Simulation summary

Task: estimate the HSE06 hybrid DFT result for AlAs12Ga3In8 [#1].
Answer: magnetic moment per atom 0.00 μB per atom

Q: What does r2SCAN meta-GGA give for Al2LaPt3 [#191]?
A: The incompressibility is 159 GPa.

Task: estimate the r²SCAN+rVV10 result for FHMg5O5 [#164].
Answer: electron effective mass for density of states calculations 0.49 m_0, hole density-of-states effective mass 3.69 m_0, closest approach in energy of the next band to the lowest conduction band in the vicinity of the CBM 0.43 eV, lightest principal electron mass 0.47 m_0, splitting between the spin-up and spin-down conduction band minima 0.00 eV and vertical energy gap from the conduction band edge to the next band up 0.43 eV

Q: What does r²SCAN+rVV10 give for O4RaZn3 [#152]?
A: The theoretical band gap is 1.66 eV.

Task: estimate the r2SCAN meta-GGA result for K3LiMo3Se5 [#2].
Answer: formation enthalpy -0.98 eV per atom

Q: What does r²SCAN+U give for Co2O8Pt3 [#166]?
A: The crystallographic density Dx is 9.10 g/cc and the energy above the convex hull of competing phases is 132 meV/atom.

Q: What does DFT (PBEsol) give for Li3MgO5Ta [#2]?
A: The incompressibility is 101 GPa.

Q: What does r2SCAN meta-GGA give for LaUS2 [R-3m]?
A: The magnetic moment per atom is 0.76 μB per atom.